Calculated properties

## copper scandium gallium oxide Cu2ScGaO4 [P-6m2, no. 187], 2 + 2 superlattice
PBEsol results
E_form: -1.90 eV atom⁻¹

## Mg2Zn2SSeTe2 [P4mm], 1 + 1 superlattice
PBE results
E_form: -0.64 eV atom⁻¹

## HfZrSnSiO8 [I-4m2], 1 + 1 superlattice
revTPSS results
remark: doubtful: it includes the strain energy of another functional's geometry
E_form: -2.73 eV atom⁻¹

## zinc cadmium telluride ZnCdTe2 [P-4m2, no. 115]
PET-OMat-S (machine-learned potential) results
E_form: -0.46 eV atom⁻¹